First-principles data

SnCoNb (F-43m) was studied in HSE, where its computed least direct gap equals 1.68 eV. Pt3Tl2Sb2O12 (C2/m) was studied in r²SCAN+rVV10, where its shear modulus equals 25 GPa and its Young's modulus equals 65 GPa.